Simulation summary

At the r²SCAN+rVV10 level, the reaction Si2H6(g) → Si2H5* + H* (dissociative adsorption) at neighbouring atoms of two dimers in one row (bare Si and bare Si) on clean Si(001)-2×1 (2.36 nm² cell) (remark: not checked against measurements) shows a ΔE_ads before reaction (negative if bound) of -0.63 eV and a reaction energy ΔE, separated reactants → product of -2.22 eV.

According to HSE06-D3(BJ)//r²SCAN+rVV10, the etch step (*Ge)3GeCl + H2O(g) → (*Ge)3Ge(OH) + HCl(g) (H2O replacing Cl) on Ge(111):Cl (1 Cl per top Ge) (simulation cell of 1.25 nm²) (remark: not checked against measurements) has an energy of adsorption before reaction (negative = favourable) of -0.12 eV, a ΔE_rxn with reactants and products at infinite separation of 0.62 eV, a ΔE_rxn from isolated reactants to adsorbed products (before desorption) of 0.34 eV and a desorption energy E_des of the volatile product of 0.28 eV.

According to ωB97M-V//r²SCAN+rVV10, the etch step (*O)2Si(OH)2 + H2O(g) → (*O)Si(OH)3 + *OH (H2O breaking the Si-O back bond, with a neighbouring group of the surface as the proton's relay) on amorphous SiO2 slab with an areal density of 4.1 OH per nm² (at one SiO₄ unit with initial-state Si–O distances of 1.60, 1.63, 1.64 and 1.64 Å, lateral cell area 1.45 nm²) (remark: not checked against measurements; one patch of a glass that a learned potential made; one site of one small amorphous model; the surface is metastable, as it has a lower form) has an adsorption energy of the reactant in the initial state, negative when bound of -0.63 eV, a ΔE_rxn (separated reactants → product) of -0.18 eV and a best-site reaction energy, ΔE_r, with the separated reactants as the zero of energy of -0.44 eV.

According to HSE06-D3(BJ)//r²SCAN+rVV10, the etch step (*Ge)(*Si)SiF2 + HF(g) → (*Ge)SiF3 + *SiH (HF breaking the Si-Si back bond; once the site has reacted with 1 HF) on H-terminated Si0.5Ge0.5(100)-(2×1) with one H per dimer atom (at the Si that starts bonded to F at 1.60, F at 1.61, Si at 2.35 and Ge at 2.39 Å, whose 2.35 Å bond breaks, 1.22 nm² cell) (remark: not checked against measurements; one random arrangement of the alloy) has an energy of adsorption before reaction (negative = favourable) of -0.25 eV and a ΔE (separated reactants → product) of -1.09 eV.

According to ωB97M-V//r²SCAN+rVV10, the reaction MoO2Cl2 → MoO2Cl* + Cl* (dissociative adsorption) on m-HfO2(-111) (clean) (A = 1.31 nm² per surface cell) (remark: not checked against measurements) has a ΔE_ads before reaction (negative if bound) of -3.10 eV, a reaction energy ΔE, separated reactants → product of -3.01 eV and an E(product, best site found) − E(separated reactants) of -3.19 eV.

According to RPBE//r²SCAN+rVV10, the reaction N-AlEt2* + NH3 → N-AlEt(NH2)* + C2H6 (co-reactant's ligand exchange; following N-H* + AlEt3 → N-AlEt2* + C2H6; the grafted Al is bonded to one N and one NH2 of the surface) on AlN(10-10), with one NH2 on each top Al and one H on each top N (0.93 nm² cell) (remark: not checked against measurements) has a ΔE_ads before reaction (negative if bound) of 0.02 eV, an energy of the separated products relative to the separated reactants of -1.25 eV, an overall reaction energy at the best site found, separated reactants to separated products of -1.39 eV, an energy of reaction from isolated reactants to adsorbed products, before any product desorbs of -1.04 eV and a desorption energy of the gas-phase product of -0.21 eV.

At the rev-vdW-DF2//r²SCAN+rVV10 level, the etch step (*N)2GeF2 + HCl(g) → (*N)GeClF2 + *NH (HCl breaking the Ge-N back bond; once the site has reacted with 1 HF; Ge in place of the reacting Si atom; the site also has a dative bond to *NH2) on β-Si3N4(0001) with 6.0 NH2 and 6.0 NH per nm² (1.50 nm² cell) (remark: not checked against measurements; a lower adsorbed state, with the proton already passed, may exist; a proton is already shared or passed in the adsorbed state) shows an energy of adsorption before reaction (negative = favourable) of -0.54 eV.